Pt2CuZn (space group Fm-3m) / LDA / average DOS within approximately ±0.2 eV of the Fermi level 0.176 states/eV per atom / average Fermi velocity 9.662 10⁵ m/s
W5Mo3 (space group P4/mmm) / SevenNet-l3i5 (machine-learned potential) / Hill shear modulus 74.39 GPa / VRH Young's modulus 206.3 GPa / elastic modulus C11 412.4 GPa / elastic modulus C12 244.6 GPa / elastic modulus C13 249.0 GPa / elastic modulus C33 413.6 GPa